Simulation summary

rhombohedral LaAlO3 (space group R-3c), Ca on La's site next to Hf on Al's site; HSE06; charge-state transition level (0/+) referenced to the VBM 0.18 eV; charge-state transition level (0/+) under the CBM 5.28 eV
InAl4Sb5 (space group Imm2), Sb on In's site; DD-RSH-CAM; charge-state transition level (2−/−) referenced to the VBM 1.52 eV; charge-state transition level (2−/−) under the CBM 0.11 eV
Si-I, Al interstitial (Alᵢ); HSE06 (remark: further charges may be stable); charge-state transition level (+/2+) referenced to the VBM 0.21 eV; charge-state transition level (+/2+) under the CBM 0.94 eV; charge-state transition level (0/+) referenced to the VBM 1.12 eV; charge-state transition level (0/+) under the CBM 0.03 eV [measured: Si (Fd-3m): defect level above the valence band = 0.17 eV (for Al, interstitial Al, double donor, second donor level (+/++)), defect level above the valence band = 0.17 eV (for Al, interstitial Al, tetrahedral site, double donor (+/++), approximate, DLTS and EPR), defect level above the valence band = 0.17 eV (for Al, donor, interstitial, after irradiation)]
Cu₂MgSnTe₄ (space group I-42m), Sn on the Mg site (SnMg); HSE06 (remark: further charges may be stable); charge-state transition level (+/2+) referenced to the VBM 0.20 eV; charge-state transition level (+/2+) under the CBM 0.73 eV; charge-state transition level (0/+) referenced to the VBM 0.44 eV; charge-state transition level (0/+) under the CBM 0.49 eV